We ran DFT (r2SCAN) on LaPtI in P-3m1 (no spin) and found that its formation energy is -1.49 eV/atom.
We ran optB86b-vdW on (NO2)8BiSb7F48 in Immm and found that its formation energy is -1.66 eV/atom.